Simulation summary

* single silver atom on the (100) face of tantalum: r2SCAN+rVV10 (remark: this method missed its lab check on metal adatoms) ΔE_ads from the free atom (negative = exothermic) -3.282 eV
* a single W adatom on Cu(100) with a quarter monolayer of C: r2SCAN+rVV10 (remark: this method missed its lab check on metal adatoms; the adatom is metastable, as it's lower once it enters or rearranges the surface; functionals disagree on its spin; the added element's arrangement is assumed) ΔE_ads from the free atom (negative = exothermic) -4.903 eV
* single Al adatom on Al(111) with a 3:1 Al:Ti mixed surface layer: RPBE (remark: the same calculation in r2SCAN+rVV10 missed its lab check on metal adatoms; the added element's arrangement is assumed) ΔE_ads from the free atom (negative = exothermic) -2.252 eV
* isolated Na atom on bare Si(100) with tilted surface dimers in p(2×2) order: rev-vdW-DF2 (remark: the same calculation in r2SCAN+rVV10 missed its lab check on metal adatoms; probably depends on the cell's size) ΔE_ads from the free atom (negative = exothermic) -2.030 eV